Simulation summary

crystal	symmetry	system	theory	result
Nb2PdSi2	Immm	+1.5% uniaxial strain along [100], other dimensions held	HSE06	density of states N(E) averaged over approximately EF ± 0.2 eV 0.222 states/eV per atom; elastic strain energy 3.499 meV per atom; σ_uniaxial (tensile > 0) 4.887 GPa
Fr1 I3 Mg1	#194	-	optB88-vdW	effective mass of electrons 0.45 m₀